Compound & Case & Theory & Ir-C distance to the leaving ligand in the reactant [Å] & Total Wiberg-Mayer bond order to the leaving ligand & Relaxed force constant of the bond that breaks [N/m] & Bader charge on the leaving ligand in the reactant [e] & Electronic dissociation energy to unrelaxed fragments [kJ/mol] \\
\hline
gas-phase reaction Ir(thd)(CO)2 → Ir(thd)(CO) + CO & thd: 2,2,6,6-tetramethyl-3,5-heptanedionato & PBE0-D3(BJ) & 1.832 & 1.16 & 455 & -0.14 & 335 \\